Q: What does harmonic transition-state theory on r2SCAN+rVV10//rev-vdW-DF2 give for the reaction Rh(EtCp)* + O* → Rh(cyclo[C(CHCH3)CHCHCHCH])* + OH* on Rh(100) (remark: the same calculation in rev-vdW-DF2 missed its lab check on barriers; an adsorbate's ring lies on the surface, and has nearly left its metal; the barrier may be too low, as DFT didn't follow the whole path)?
A: The log10 of the backward rate constant in s⁻¹ (300 °C, per site at unit coverages) is -1.3.

Task: estimate the r2SCAN+rVV10//rev-vdW-DF2 result for the reaction CH3OH* → CH3O* + H* on Ru(0001) precovered with 11.8 O per nm² (1.02 nm² cell) (remark: the same calculation in rev-vdW-DF2 missed its lab check on clean surfaces' barriers).
Answer: activation barrier from the adsorbed reactant 1.40 eV, reverse activation barrier from the separately adsorbed products 1.05 eV, energy of the transition state relative to the gas-phase reactant 0.43 eV and energy of the transition state less that on the clean surface, both relative to the gas 0.55 eV

Task: estimate the r2SCAN on r2SCAN+rVV10 geometries result for intact adsorbed Cl2 on pristine (001) facet of m-HfO2 (coverage 0.95 per nm²) (remark: the surface is metastable, as it has a lower form; partly dissociated, with a bond stretched by over 18%; at best metastable, as a reacted form is lower; a bond of the surface opens).
Answer: shift of the vacuum level by the adsorbate (relative to the adsorbate-free surface) 0.07 eV

Q: What does PBE0-D3(BJ)/SMD//B3LYP-D4 give for the aqueous-phase reaction of H3PO4 with the cyclic silicon nitride cluster SiF2NH(SiH2NH) that breaks the Si–N bond of SiF2-NH (3 further explicit waters, etchant at 1 mol/L, associative path) (remark: this method missed its lab check)?
A: The Gibbs energy of the fourth transition state relative to the separated reactants (Si-O forms, 25 °C) is -18.7 kJ/mol, the Gibbs energy of the fourth intermediate relative to the separated reactants (adduct, 25 °C) is -93.5 kJ/mol, the Gibbs energy of the fifth transition state relative to the separated reactants (Si-N breaks, 25 °C) is -78.6 kJ/mol and the Gibbs energy of the product complex relative to the separated reactants (25 °C) is -94.5 kJ/mol.

Task: estimate the harmonic transition-state theory on r2SCAN+rVV10//rev-vdW-DF2 result for the reaction Al(iPr-amd)(CH3)2* → Al(iPr-amd)(CH3)* + CH3* on Co(0001) (iPr-amd: N,N'-diisopropylacetamidinate) (remark: the same calculation in rev-vdW-DF2 missed its lab check on barriers; its magnetic state may differ from rev-vdW-DF2's; no saddle, as the path falls straight to the products).
Answer: log10 of the forward rate constant in s⁻¹ (200 °C) 9.6, log10 of the forward rate constant in s⁻¹ (300 °C) 9.5, log10 of the forward rate constant in s⁻¹ (400 °C) 9.5, log10 of the backward rate constant in s⁻¹ (300 °C, per site at unit coverages) 3.2 and log10 of the reaction probability per collision from the gas (300 °C) 0.0

Q: What does r2SCAN+rVV10 give for AlN:Zn,Sn (25 and 25 cat%, respectively), layered hexagonal structure with the layers fixed flat (stress-free, one quasi-random Al24Zn12Sn12N48 cell)?
A: The mean Bader charge of Al is 2.51 e, the mean Bader charge of Zn is 1.14 e, the mean Bader charge of Sn is 2.13 e and the mean Bader charge of N is -2.07 e.

Q: What does HSE06 (partly with r2SCAN force constants) + T-matrix and Boltzmann transport give for Ni on C's site in C (Fd-3m) (charge +2, no free-carrier scattering, 1e20 defects/cm³) (remark: the same calculation in r2SCAN missed its lab check on dopants that give free carriers; from a small supercell, whose images affect the defect strongly)?
A: The lattice thermal conductivity at 300 K (with only the defect's mass change) is 731 W/(m K) and the lattice thermal conductivity at 300 K (with only the defect's force-constant change) is 915 W/(m K).

Task: estimate the r2SCAN on r2SCAN+rVV10 geometries result for a surface N atom (bonded to H and Si, and to C of the adsorbate; 0.2 Å below the adsorbate-free surface's top heavy atom) beside reacted CO (inserted into a surface Si-N bond) on amorphous Si3N4 surface with F and NH densities of 4.3 and 4.3 nm⁻², respectively (coverage 0.86 per nm²) (remark: one small patch, and a learned potential made the glass; the surface is metastable, as it has a lower form; other products may be lower).
Answer: Bader charge of N (ground state) -1.61 e and Bader charge of N (with the core hole, counting its charge) -1.36 e